Calculated properties

Within GGA-PBEsol, neutral Ca_Pd (next to 8 Ca and 6 Pd) in Au1 Ca5 Pd4 [P4/mmm] (40-atom supercell) is found to have an electronic density of states near the Fermi level (within about 0.4 eV) of 0.410 states/eV per atom. The (100) surface of Mg2ScZn [I4/mmm] (11.3 Å film) was studied in HSE (remark: doubtful), where its electronic density of states near the Fermi level (within about 0.2 eV) equals 0.596 states/eV per atom.